Relaxed structures from a DFT study of an ordered alloy with S on 1 of 8 As sites in GaAs (F-43m); neutral Ga8As7S cell of symmetry F-43m, in tension along [111]

They can include metastable forms, forms that only their symmetry keeps from distorting, and reference structures, such as a clean host or a free molecule. Many lattices were held, and may come from another functional.

The crystal with its guest (Ga8As7S), relaxed in r2SCAN with the lattice free:
{"group": "Imm2", "cell": {"a": 8.035, "b": 8.036, "c": 11.366}, "sites": [["As", "2a", 0, 0, 0.37], ["As", "2b", 0, 0.5, 0.3703], ["As", "2b", 0, 0.5, 0.8697], ["As", "8e", 0.2495, 0.2504, 0.6201], ["Ga", "4c", 0.2491, 0.5, 0.2444], ["Ga", "4c", 0.2497, 0, 0.2452], ["Ga", "4d", 0, 0.2497, 0.4947], ["Ga", "4d", 0, 0.2514, 0.9958], ["S", "2a", 0, 0, 0.8703]]}
